Computed values

[PBEsol on HSE06 geometries] 4H-silicon carbide, Mo interstitial, 4H polytype, charge +2, spin 1, about Cs symmetry, nucleus: Si with 4 C at 1.76 to 2.04 Å and 1 Mo at 2.24 Å, 2.24 Å from the atom with the most spin, mean of 2 alike (remark: the ground state is unsure): net spin within the atom's Voronoi cell = 0.050 electrons
[optB88-vdW//rev-vdW-DF2] Co/Si-terminated CoSi2(110) with adsorbed cyclo-CH(SiI3)CHCHCHCH (remark: the same calculation in rev-vdW-DF2 missed its lab check on binding energies): G_ads (harmonic), 10 Pa, 200 °C = -0.07 eV, G_ads (harmonic), 10 Pa, 300 °C = 0.27 eV, G_ads (harmonic), 10 Pa, 400 °C = 0.61 eV
[r2SCAN meta-GGA] amorphous In-Ga-Zn oxide (In:Ga:Zn = 1:3:2), Zn atom (bonded to 5 O; 3.57 Å from the defect) at interstitial H (charge -1; as H on metal; nearest metals Zn at 1.6 Å, Ga at 1.9 Å, Ga at 2.7 Å, Zn at 2.7 Å and Zn at 3.6 Å) (remark: not checked against measurements; a learned potential made the glass; usually not the lowest form at this charge; without the cell's charged background, about 0.2 eV higher per unit of positive charge; with the core hole its sign may differ): initial-state zinc 1s core-electron binding energy minus its mean value in the film without defects = -0.33 eV, ΔE_B(Zn 1s, initial state) with respect to the same site in the defect-free cell = 0.00 eV
[r2SCAN+rVV10] polar o-phase (Pca21) Hf0.5Zr0.5O2 (011) film with 16 layers of metal ions and vacuum on both sides, bare faces, alternately stacked Hf and Zr planes, polar direction parallel to c (remark: not checked against measurements; unsure, as the film's gap is nearly or fully closed in r2SCAN+rVV10; includes the effect of the field from its faces' net charge; it may have no barrier to the lower form; only metastable): surface excess energy per unit area relative to the parent crystal, averaged over both sides = 2.297 J m⁻², excess energy over the monoclinic bulk crystal (space group P21/c) = 374.6 meV per cation, ΔE above the lowest-energy configuration found for the same film = 53 meV per cation
[rev-vdW-DF2] HCl* + * → Cl* + H* on Si/Ti-terminated Ti5Si3(0001), with * a surface site (remark: not checked against measurements; the program warned about an electronic state): ΔE of reaction with adsorbates at infinite separation = -3.69 eV
[r2SCAN meta-GGA] amorphous In-Zn oxide (In:Zn = 5:1), O atom (bonded to 2 In and 2 Zn; 3.10 Å from the defect) at an O vacancy holding two H (charge 0; as two H on metals; the missing O was bonded to 2 In and 1 Zn; nearest metals Zn at 2.0 Å, In at 2.2 Å, In at 2.5 Å, Zn at 2.7 Å and In at 3.5 Å) (remark: such values missed their lab check; a learned potential made the glass; includes a lasting rearrangement of the glass): ¹⁷O quadrupolar coupling constant C_Q = -3.73 MHz, EFG tensor asymmetry = 0.62
[r2SCAN-D4//ωB97X-D3(BJ)] gas-phase ion-pair formation e⁻ + P(SMe)3 → P(SMe)2⁺ + SMe⁻ + e⁻ (remark: not checked against measurements): thermodynamic energy threshold E_thr at 0 K = 7.49 eV
[r2SCAN on HSE06 geometries] cubic yttria (space group No. 206), complex formed by a H interstitial and a Ge substitutional on Y, charge +1, spin 1/2, on the Y site with 6 O at a mean 2.28 Å, about C1 symmetry, nucleus: O with 1 Ge at 1.81 Å and 3 Y at 2.33 to 2.53 Å, 1.81 Å from the atom with the most spin (remark: this charge is never the stable one; in a test radical the isotropic part was over 25% off the all-electron value): a_iso(¹⁷O) = -32.6 MHz, ¹⁷O anisotropic hfi parameter (A∥ − a)/2 = -11.0 MHz
[optB88-vdW on rev-vdW-DF2 geometries] clean AlN(10-10) surface, ordered monolayer of the thiol C7H8S (R-SH → RS* + H*, R = benzyl, H* on a surface anion), grafting density 4.32 molecules/nm², 2 per simulation cell (remark: not checked against measurements): reaction energy per molecule relative to the uncoated surface and gas-phase molecules (negative = favorable) = -3.53 eV
[HSE06 hybrid DFT] monoclinic zirconium dioxide (space group No. 14), Fe substitutional on Zr, charge -2, spin 2, about C1 symmetry, nucleus: O with 3 Zr at 2.11 to 2.21 Å and 1 Fe at 2.24 Å, 2.24 Å from the atom with the most spin, mean of 2 alike: principal component of A(¹⁷O) with the smallest absolute value = -5.44 MHz, intermediate-magnitude principal value of the ¹⁷O hyperfine tensor = -5.94 MHz, largest-magnitude principal value of the ¹⁷O hyperfine tensor = -9.56 MHz, core contribution to the ¹⁷O Fermi contact term = 0.58 MHz
[r2SCAN on HSE06 geometries] wurtzite GaN (space group P63mc), Mg on Ga's site next to interstitial F, charge -1, spin 1/2, about Cs symmetry, nucleus: Mg with 1 F at 1.85 Å and 3 N at 2.00 to 2.04 Å, part of the defect, 2.88 Å from the atom with the most spin: ²⁵Mg quadrupolar coupling constant C_Q = 23.3 MHz, net spin within the atom's Voronoi cell = 0.002 electrons
[harmonic transition-state theory on RPBE//rev-vdW-DF2] Ir(cycloocta-1,5-diene)(C5H5)_ads + O_ads → Ir(cyclo[CH2CH2CHCHCH2CHCHCH])(C5H5)_ads + OH_ads on the (100) facet of iridium, cod: 1,5-cyclooctadiene (remark: an adsorbate's ring lies on the surface, and has nearly left its metal): log10 of the reverse reaction rate per site in s⁻¹ at unit coverages and 300 °C = -12.0
[r2SCAN+rVV10] α-cristobalite SiO2(101) with a single-silanol density of 4.9 nm⁻², band of the C-H stretch of CH2 bonded to two C (mixed with the symmetric C-H stretch of CH2 bonded to two C; one mode per cell) at the reacting site after the step O-H* + Ir(EtCp)(cod) → O-Ir(cod)* + EtCpH (cod = 1,5-cyclooctadiene), cell area 1.6 nm² (remark: the product may have lower forms): avg. bond length (stretching bonds) = 1.099 Å, Cartesian force constant of the bonded pair projected onto the bond axis = 28.2 eV/Å², portion of the band attributable to the stated motion = 69 %
[RPBE//rev-vdW-DF2] surface reaction Si3H8(a) → SiH3SiHSiH3(a) + H(a) on the Si termination of TaSi2(10-12) in the presence of 11.8 preadsorbed Si atoms per nm², surface cell area 1.53 nm² (remark: it binds differently on the clean surface): TS energy shift, covered minus clean surface, gas-referenced = 0.78 eV
[HSE06 on r2SCAN geometries] amorphous In-Ga-Zn oxide (In:Ga:Zn = 5:1:6), In atom (with a share of the trapped electrons; neighbours O at 2.11, 2.14, 2.23 and 2.51 Å; nearest metal Zn at 2.83 Å; 1.56 Å from the defect) at an O vacancy with one H 3.3 Å away (charge -1; as H on metal; the missing O was bonded to 2 In and 2 Zn; the metals nearest to the vacant site are In at 1.6 Å, Zn at 1.8 Å, Zn at 2.0 Å, Zn at 2.3 Å and Zn at 3.6 Å) (remark: such values missed their lab check, which had only other elements; a learned potential made the glass; it may ionize in a larger cell; metals trap two of the electrons, and in HSE06 such forms are almost never as stable as charge +1): ¹¹⁵In quadrupolar coupling constant C_Q = 293 MHz, EFG tensor asymmetry = 0.43
[HISS] near-interface O vacancy in Al2SiO5/GaN(0001), a-Al2SiO5/GaN(0001) Ga-face, interface 1, 0.8 Å into the a-Al2SiO5 (remark: one site in one model; a lower structure may be missing; the same calculation in HSE06 missed its lab check): E_t − E_v (+2/+1), GaN = 2.94 eV